Simulation summary

crystal, space group, system, method, result, measured
(101) ErIrGe surface, No. 62, -, DFT-r2SCAN, surface energy 1.20 J/m², -
BaSi6ON8, No. 44, -, DFT-HSE06, net moment 0.00 μB per atom, -
TbAl2Ge2, No. 164, -, r2SCAN+rVV10, density 5.79 g/cm³; energy above competing phases -48 meV/atom; states at Fermi level 0.29 per eV per atom, -
Ba4In2Te2Se5, No. 127, -, r2SCAN+rVV10, shear modulus 18 GPa; Young's modulus 46 GPa, -
Sc2Co3Ga5, No. 72, -, DFT-r2SCAN, shear modulus 61 GPa; Young's modulus 158 GPa, -
Cu2NiO4, C2/c, -, r2SCAN+U, shear modulus 63 GPa; Young's modulus 166 GPa, -
ordered Cd0.25Zn0.75Se, No. 215, -, DFT-HSE06, lattice thermal conductivity in its best direction at 300 K by the Boltzmann equation in HSE06 8.83 W/(m K), -
Cd2Ge2Sb3P, No. 5, -, r2SCAN+rVV10, lattice thermal conductivity along a at 300 K by the Boltzmann equation in r2SCAN 4.05 W/(m K); lattice thermal conductivity along b at 300 K by the Boltzmann equation in r2SCAN 4.41 W/(m K); lattice thermal conductivity along c at 300 K by the Boltzmann equation in r2SCAN 4.16 W/(m K); free path beyond which half of the heat is carried at 300 K by the Boltzmann equation in r2SCAN 101.4 nm; mean lattice thermal conductivity with one isotope of each element at 300 K by the Boltzmann equation in r2SCAN 4.21 W/(m K); share of the heat-carrying phonons' scattering that is by four-phonon collisions at 300 K by the Boltzmann equation in r2SCAN 15.9 %, -
CdSnI4, P2/m, carriers: holes, DFT-HSE06, "least vertical distance from the holes' band to the next, near its edge, in HSE06 0.89 eV; mean hole mass within the layers in HSE06 1.019 mₑ", -
Ba3Al3Si2, Cmcm, -, DFT-r2SCAN, density 3.81 g/cm³; energy above competing phases 46 meV/atom; cohesive energy 3.67 eV/atom; states at Fermi level 0.32 per eV per atom, -
(102) Sc4GaTe surface, No. 62, -, DFT-r2SCAN, work function 3.28 eV, -
LiCd7, No. 225, -, DFT-r2SCAN, density 7.86 g/cm³; energy above competing phases 37 meV/atom; cohesive energy 1.19 eV/atom; states at Fermi level 0.31 per eV per atom, -
SnO, No. 64, -, r2SCAN+rVV10, energy of formation -1.27 eV per atom, "SnO (P4/nmm): formation enthalpy -68.4 kcal/mol (single crystal, 298 K)"
(01-12) Cs4Tl2O surface, No. 166, -, DFT-r2SCAN, ionization potential 1.33 eV, -
Ba3Sn4Bi, Cmc21, -, r2SCAN+rVV10, shear modulus 19 GPa; Young's modulus 48 GPa, -
Tb2CTe, R-3m, (10-14) surface, DFT-r2SCAN, work function 3.66 eV, -
Cu2ZnSiTe2S2, No. 5, -, Boltzmann equation in r2SCAN+rVV10, "share of the lattice thermal conductivity that is tunnelling between modes at 300 K by the Boltzmann equation in r2SCAN 1.21 %; ratio of the best direction's lattice thermal conductivity to the worst's at 300 K by the Boltzmann equation in r2SCAN 1.08; lattice thermal conductivity in its worst direction at 300 K by the Boltzmann equation in r2SCAN 5.88 W/(m K); mean width of the phonons, as a share of their frequency, at 300 K by the Boltzmann equation in r2SCAN 2.10 %; mean lattice thermal conductivity in r2SCAN with dispersion forces at 300 K 6.1 W/(m K)", -
GeSeS, No. 24, -, DFT-r2SCAN, bulk modulus 22 GPa, -
(0001) AlB2-type ScB2 surface, -, -, DFT-r2SCAN, work function 3.26 eV, ScB2 (P6/mmm): work function 2.9 eV (298 K)
Nowotny–Juza LiMgAs, -, -, DFT-r2SCAN, bulk modulus 51 GPa, -
Sc2N, No. 166, -, DFT-r2SCAN, density 3.60 g/cm³; cohesive energy 5.70 eV/atom; states at Fermi level 0.744 per eV per atom, -
Mg2NiGe, No. 11, -, DFT-r2SCAN, shear modulus 38 GPa; Young's modulus 98 GPa, -
AgZn3GaS5, No. 1, -, perturbation theory (r2SCAN), "electronic permittivity, as AMSET was given it 5.7", -
ScPtCu2, No. 59, -, DFT-r2SCAN, phonon-limited resistivity at 300 K along the best direction in r2SCAN 14.02 μΩ cm; ratio of the highest to the lowest resistivity by direction in r2SCAN 1.64; phonon-limited resistivity at 77 K by Ziman's formula in r2SCAN 2.81 μΩ cm; rise of the phonon-limited resistivity with temperature at 300 K in r2SCAN 0.358 % per K; Drude lifetime of the electrons at 300 K in r2SCAN 13.9 fs; plasma energy in r2SCAN 4.67 eV, -